First-principles data

r2SCAN predicts that Sn substituting for Ir in Ge4Ir (P3121) (site fraction 1/6) has a substitution energy of 3.6 eV.
PBEsol predicts that Pb substituting for In in In3Ti5 (P63/mcm) (site fraction 1/12) has a substitution energy of -0.1 eV.
rev-vdW-DF2 predicts that Hg substituting for Ga in C2GaSTi4 (P-6m2) (site fraction 1/4) (remark: doubtful: it includes the strain energy of another functional's geometry) has a substitution energy of 0.8 eV.
PET-OMat-S (machine-learned potential) predicts that Hg substituting for Sc in SrSc2O4 (Fd-3m) (1 in 8) has a substitution energy of 9.1 eV.
LDA gives N substituting for C (next to 6 Ti) in As2C2TaTi3 (P3m1) (site fraction 1/8) (remark: doubtful: it includes the strain energy of another functional's geometry) a substitution energy of -2.5 eV.
PET-OMAD-S (machine-learned potential) predicts that Nb substituting for vanadium (site 3 of 3) in CSi6V10 (P-31m) (site fraction 1/20) has a substitution energy of -0.2 eV.
PBEsol predicts that F substituting for O (site 1 of 2) in trirutile Bi2MgO6 (site fraction 1/24) has a substitution energy of -1.9 eV.
r2SCAN-L predicts that Lu substituting for Sc in Au2RhSc (P4/mmm) (site fraction 1/8) (remark: doubtful: it includes the strain energy of another functional's geometry) has a substitution energy of -0.1 eV.
HSE06 gives Ra substituting for La (6-fold site) in AgLa3O6 (P2/m) (site fraction 1/12) (remark: doubtful: it includes the strain energy of another functional's geometry) a substitution energy of 6.0 eV.
rVV10 predicts that P substituting for O in AgCNO (P21/m) (site fraction 1/8) (remark: doubtful: it relaxed to a cell whose proportions differ from the given one's by over 8%) has a substitution energy of 1.5 eV.
LDA gives Bi substituting for Se in IrPS3Se (P-1) (site fraction 1/6) (remark: doubtful: it includes the strain energy of another functional's geometry) a substitution energy of 1.3 eV.
PBEsol predicts that Sb substituting for Ti in Ti2GeO6 (P42/mnm) (1 in 8) has a substitution energy of 5.4 eV.
PET-OMat-S (machine-learned potential) predicts that Ta substituting for Hf (next to 2 C and 1 N) in CHf4N (Cmmm) (site fraction 1/16) has a substitution energy of 0.2 eV.
HSE06 gives Au substituting for Zn in AgAlS4Zn2 (I-42m) (site fraction 1/8) (remark: doubtful: it includes the strain energy of another functional's geometry) a substitution energy of 3.1 eV.
r2SCAN predicts that Si substituting for Ga (5-fold site) in ScPdGa4 (P21/m) (1 in 16) has a substitution energy of 0.4 eV.
HSE06 predicts that P substituting for Bi in Bi2Hf3ZnZr3 (P31m) (site fraction 1/12) has a substitution energy of -1.4 eV.